Calculated properties

r2SCAN meta-GGA gives MgIrZn (space group Imma) a size of the spin moment per iridium atom with spin-orbit interaction included of 0.06 μ_B. r²SCAN+rVV10 predicts that CrCsP2Se4S3 (space group #5) has a Cs 5p orbital occupancy per atom of 6.0, a centroid of the occupied Cs 5p PDOS (E_VBM = 0) of -7.69 eV, a Cr 3d orbital occupancy per atom of 4.7, a centroid of the occupied Cr 3d PDOS (E_VBM = 0) of -1.76 eV, a P 3p orbital occupancy per atom of 2.9 and a Se 4p orbital occupancy per atom of 4.5.